{"compound": "FrRhF4", "space_group": "C2/c", "method": "HSE06", "calculated bandgap [eV]": 2.53}